According to HSE, Br4OTe in I4/m, no. 87 (remark: doubtful: it includes the strain energy of another functional's geometry) has an enthalpy of formation of -0.25 eV per atom. At the PET-OMat-S (machine-learned potential) level, AgAl6CoRu2 in Amm2, no. 38 shows an enthalpy of formation of -0.44 eV per atom. At the r²SCAN level, Co5MoPtTi in Pmm2, no. 25 shows an enthalpy of formation of -0.09 eV per atom. At the r²SCAN level, As2OS2 in P4/nmm, no. 129 (remark: doubtful: it includes the strain energy of another functional's geometry) shows an enthalpy of formation of -0.26 eV per atom. At the PET-OMat-S (machine-learned potential) level, AlB3Ga4Sb8 in Pmm2, no. 25 shows an enthalpy of formation of 0.18 eV per atom. According to r²SCAN, NaAlW2O8 in P-3m1 has an enthalpy of formation of -2.52 eV per atom. At the r²SCAN level, MgSe3TeZn3 in Cm, no. 8 (remark: doubtful: it includes the strain energy of another functional's geometry) shows an enthalpy of formation of -0.88 eV per atom. At the HSE level, CoSb2U in P4/nmm, no. 129 (remark: not the ground state; doubtful) shows an enthalpy of formation of -0.60 eV per atom. According to SOGGA, Ba2O2S2Si in P21/m, no. 11 (remark: doubtful: it includes the strain energy of another functional's geometry) has an enthalpy of formation of -2.35 eV per atom. At the MACE-MPA-0 (machine-learned potential) level, NiPtZn7 in Fmm2, no. 42 shows an enthalpy of formation of -0.21 eV per atom. At the SCAN level, HfVNi4Si4 in Cmmm (remark: doubtful: it includes the strain energy of another functional's geometry) shows an enthalpy of formation of -0.56 eV per atom. At the r²SCAN level, CoH6K2Ni in P-3m1, no. 164 shows an enthalpy of formation of -0.23 eV per atom.